DFT results

| Formula | Case | Method | Remark | ⁷¹Ga quadrupolar coupling constant C_Q [MHz] |
|---|---|---|---|---|
| amorphous phase of InGaZnO4 (270 K/ps quench) | Ga atom (bonded to 4 O; 3.69 Å from the defect) at an O vacancy holding one H (charge +1; as H on metal; the missing O was bonded to 2 In and 1 Ga; nearest metals Ga at 1.9 Å, In at 2.1 Å, In at 2.5 Å, Ga at 3.5 Å and In at 3.5 Å) | HSE06 on r2SCAN geometries | such values missed their lab check; a learned potential made the glass | 31.5 |